DFT results

DB_In (back bonds to 2 P + 1 O) near the Al2O3/InP interface on the In-terminated (001) face of InP (0.3 Å inside InP from interface 2, where its bottom cation-terminated (001) surface meets Al2O3) was studied in TASK (remark: one site in one model; a metastable level in HSE06; the same calculation in HSE06 failed its lab check on Si and SiC), where its (0/-1) charge transition level above the VBM of InP equals 1.55 eV.